[PBEsol + Boltzmann transport with a constant relaxation time] PtBaSi [No. 198], structure optimized with r2SCAN (remark: the same calculation in r2SCAN missed its lab check on Hall coefficients for a constant mean free path): ordinary weak-field Hall coefficient at 295 K (negative if electron-like) = 13.6 ×10⁻¹⁰ m³/C
[PBEsol + Boltzmann transport with a constant relaxation time] LuPdAl [P-62m], r2SCAN structure (remark: the same calculation in r2SCAN missed its lab check on Hall coefficients for a constant mean free path; so anisotropic that a polycrystal's value can lie far from the mean): ordinary weak-field Hall coefficient at 295 K (negative if electron-like) (field along a) = 2.69 ×10⁻¹⁰ m³/C, ordinary weak-field Hall coefficient at 295 K (negative if electron-like) (field along c) = 2.01 ×10⁻¹⁰ m³/C, ordinary weak-field Hall coefficient at 295 K (negative if electron-like) (averaged over directions) = 2.46 ×10⁻¹⁰ m³/C
[r2SCAN with spin–orbit coupling + Boltzmann transport with a constant mean free path] Ni11Zr9 [No. 87], structure optimized with r2SCAN (remark: the same calculation in r2SCAN missed its lab check): ordinary weak-field Hall coefficient at 295 K (negative if electron-like) (field along a) = 3.83 ×10⁻¹⁰ m³/C, ordinary weak-field Hall coefficient at 295 K (negative if electron-like) (field along c) = 7.56 ×10⁻¹⁰ m³/C, ordinary weak-field Hall coefficient at 295 K (negative if electron-like) (averaged over directions) = 5.08 ×10⁻¹⁰ m³/C
[LAK + Boltzmann transport with a constant mean free path] CuZrSi [No. 62], r2SCAN-relaxed structure, b < a < c (remark: the same calculation in r2SCAN missed its lab check): ordinary weak-field Hall coefficient at 295 K (negative if electron-like) (field along a) = 3.42 ×10⁻¹⁰ m³/C, ordinary weak-field Hall coefficient at 295 K (negative if electron-like) (field along b) = 4.09 ×10⁻¹⁰ m³/C, ordinary weak-field Hall coefficient at 295 K (negative if electron-like) (field along c) = 1.25 ×10⁻¹⁰ m³/C, ordinary weak-field Hall coefficient at 295 K (negative if electron-like) (averaged over directions) = 2.92 ×10⁻¹⁰ m³/C